{"formula": "Rh2Si", "sg": "Pnma", "xc": "BEEF-vdW", "Rh spin magnetic moment ms [μB]": 0.00}
{"formula": "CsCl-type HfRh", "xc": "DFT (PBEsol)", "Rh spin magnetic moment ms [μB]": 0.00}
{"formula": "Heusler Rh2MnSn", "xc": "OFR2", "Rh spin magnetic moment ms [μB]": 0.00, "Mn spin magnetic moment ms [μB]": 3.79}